Simulation summary

* 2H-SiC (P63mc), started as wurtzite: revTPSS (remark: doubtful: it includes the strain energy of another functional's geometry) relative energy vs. the P3m1 polymorph 3.20 meV per atom